Simulation summary

BaFe3(PO4)3(010) surface [Imma], top layer half a plane of O, then half a plane of BaPO2, half a plane of O and FeO2, from the bulk band edges / r2SCAN+U / electron affinity 5.14 eV
Pr3NbO7 [Cmcm], (001) surface, ending in Pr2O3 over 2 O, from the bulk band edges / HSE (remark: 4f levels left out) / electron affinity 0.87 eV